Computed values

Calculations on ZnPdTi6 (Pmna) with r²SCAN+rVV10 yield a shear modulus μ of 58 GPa and a tensile modulus of 152 GPa.

With r²SCAN, we obtain for Pt9Ni3Mg4 (Pm-3m) a B0 of 186 GPa.

With RPBE against the same mixture relaxed again, we obtain for Co2FeSi3 (Cmmm) (compare: mixture) an E_RPBE(compound) − E_RPBE(competing-phase mixture) of 141 meV per atom.

With r²SCAN, we obtain for TeSeO4 (Pmc21) an enthalpy of formation of -0.87 eV per atom.

Calculations on CrCoB8 (P2/m) with r²SCAN yield a net spin moment of 0.00 μB per atom.

Calculations on Co5Zn2GaSi2 (P4mm) with r²SCAN yield a shear modulus μ of 98 GPa and a tensile modulus of 252 GPa.

Calculations on Ta4Ru4La3Sr5O24(1-11) (P1) with r²SCAN yield a surface energy per unit area of 1.30 J m-2.

With the study of doping limits (r²SCAN+rVV10, against HSE06's band edges), we obtain for Cs3Na2CuAs2 (P63/mmc) a CBM energy minus n-type Fermi-level pinning energy of -0.05 eV and a p-type doping limit above the VBM of -0.17 eV.

With r²SCAN, we obtain for Be2Si2SbAs3 (C2) an enthalpy of formation of -0.19 eV per atom.

With r²SCAN+rVV10, we obtain for CdRbCl3 (Pnma) a net spin moment of 0.00 μB per atom.

Calculations on NaBiS2 (C2/c) with r²SCANh yield a volume of 24.2 Å³/atom.

With HSE06 with spin-orbit coupling where it matters, averaged at 300 K, over all directions, we obtain for AlBeMgAgTe4 (I-4) a direction-averaged hole mass from HSE06 of 0.62 m₀.